Simulation summary

crystal  case  theory  remark  result
substitutional Rh on the Zr site in amorphous Zr₄₁Si₁₁N₄₈  averaged over the different sites  RPBE on r2SCAN geometries  not checked against measurements; a learned potential made the glass; some hops don't start from their lowest state; only 2 sites gave a value; sites were chosen for an easy hop of the host's atom  binding energy to a neighbouring Zr vacancy (positive if they attract) -0.97 eV; activation energy of the vacancy hop relative to Zr's own (barrier difference less binding) 0.01 eV
Pt on Zr's site in amorphous Ni50Zr50  mean over sites  DFT (r2SCAN)  not checked against measurements; a learned potential made the glass; only 1 site gave a value; sites were chosen for an easy hop of the host's atom  binding energy to a neighbouring Zr vacancy (positive if they attract) -0.28 eV; barrier to hop into a neighbouring Zr vacancy 0.59 eV